* Na2MnO3 (#12), wavelength: 214: HSE06 with independent particles α at 214 nm based on the HSE06 electronic structure 55.27 per μm, independent-particle optical dielectric constant from the HSE06 band structure 4.26, Abbe number ν_d calculated with HSE06 bands 14.6